DFT results

reconstructed a-Al2O3 surface with OH, recoil ejection of H from the surface, kick along the outward normal to the H atom, which has 1 H-O bond to the surface and is outermost, 1.11 nm² cell at 0 K, one trajectory after a recoil of 6.896 eV | r2SCAN molecular dynamics (remark: a learned potential made the glass) | gain in potential energy (at 1.53 fs): 1.41 eV | gain in potential energy (at 3.38 fs): 3.60 eV | gain in potential energy (at 6.3 fs): 4.96 eV | gain in potential energy (at 11.68 fs): 5.43 eV | gain in potential energy (at 19.29 fs): 5.57 eV
initially bare TiN(100) surface with N replaced by 3 Cl (2.8 per nm²), recoil ejection of Ti from the surface, kick along the outward normal to the Ti atom, which has 1 Ti-N and 4 Ti-Cl bonds to the surface and lies 0.48 Å below the highest atom, 0.71 nm² cell at 0 K, one trajectory after a recoil of 9.7 eV | r2SCAN molecular dynamics | gain in potential energy (at 8.67 fs): 1.08 eV | gain in potential energy (at 18.09 fs): 1.94 eV | gain in potential energy (at 26.35 fs): 2.73 eV | gain in potential energy (at 37.24 fs): 4.37 eV | gain in potential energy (at 50.48 fs): 6.12 eV | gain in potential energy (at 64.02 fs): 7.12 eV